- RbLu(SO4)2 (space group P2/c), at 600 K: r2SCAN frequency below which heat is carried (50%) 52 cm-1, frequency below which heat is carried (90%) 1145 cm-1
- quaternary Heusler VFeCoAl (space group F-43m): r2SCAN + SOC orbital moments (spins along c, Fe) 0.025 μB, orbital moments (spins along a, Fe) 0.026 μB
- Ta2MnPd9 (space group P4/mmm): r2SCAN + SOC orbital moments (spins along c, Mn) 0.017 μB, orbital moments (spins along a, Mn) 0.014 μB
- BaSrZn2O2Se2 (space group P3m1), lanthanum replacing barium, in the growth that favours it most: r2SCAN with HSE06 band edges (remark: further charges may be stable) formation energy with Fermi level in mid gap -0.55 eV